Q: What does DFT-PBE give for a (11-20)-oriented CuPt-ordered InGaSb2 surface (R3m) (4.5 Å thick layer)?
A: The E_vac − E_CBM is 3.83 eV.

Q: What does HSE06@PBE give for the (010) surface of LiPbOI (C2/m) (4.1 Å film)?
A: The E_vac − E_CBM is 1.94 eV.